Calculated properties

Task: estimate the DFT-r2SCAN result for Mg6 O8 Sn1 (space group Fm-3m, no. 225) (biaxial ε_∥ = -1.5%, (001) plane).
Answer: theoretical direct band gap 4.684 eV

Task: estimate the DFT-PBEsol result for Co10 Cu1 Pd1 (space group Cm, no. 8).
Answer: density of electronic states g(E) within roughly 0.4 eV on either side of the Fermi level 0.965 states/eV per atom, DOS spin polarization near E_F -54.82 % and maximum local spin moment 1.643 Bohr magnetons

Q: What does HSEsol give for Cu1 Mg1 Sb1 (space group P63/mmc, no. 194)?
A: The theoretical band gap is 0.0 eV.

Q: What does DFT-PBEsol give for Ta2WSiC4 (space group P3m1)?
A: The formation enthalpy is 0.2 eV per atom.

Q: What does DFT-PBEsol give for MnCo4Te6 (space group R-3) (-3% biaxial strain in the (0001) plane, other dimensions held) (remark: not the ground state)?
A: The theoretical band gap is 0.0 eV.

Task: estimate the DFT-HSE06 result for Cu2 Ge2 U1 (space group P4/nmm, no. 129).
Answer: density of electronic states g(E) within roughly 0.2 eV on either side of the Fermi level 0.217 states/eV per atom, DOS spin polarization near E_F 30.95 % and maximum local spin moment 2.068 Bohr magnetons
As measured, Cu2 Ge2 U1 (ThCr2Si2 type, I4/mmm) has an ordered moment of 1.6 μB (for U).

Q: What does WC give for Hf1 Sn2 (space group Cmcm, no. 63)?
A: The theoretical band gap is 0.0 eV.

Q: What does DFT-PBEsol give for Au4 Ca1 P2 (space group R-3m, no. 166)?
A: The mean atomic volume is 18 A^3/atom.